Formula	Case	Theory	Remark	Result
interstitial carbon just below the rhodium (111) surface	C: 1.8 at./nm², strongest-binding site 2.15–4.3 Å deep	r2SCAN+rVV10 on rescaled rev-vdW-DF2 geometries	the same calculation in rev-vdW-DF2 missed its lab check on pure metals; the slab may have a lower magnetic state	reaction energy for CH4(g) → C(absorbed) + 2 H2(g) (negative if exothermic) 2.29 eV; energy difference ΔE with respect to C at the surface adsorption site 0.81 eV
amorphous oxide of Ga and Zn in the atomic ratio 1:2	O atom (bonded to 4 Zn at 1.94 to 2.19 Å), defect-free, melt-quenched sample 2	r2SCAN with semicore states	such values missed their lab check; a learned potential made the glass; the sign means little, as η is near 1	C_Q(¹⁷O) 2.92 MHz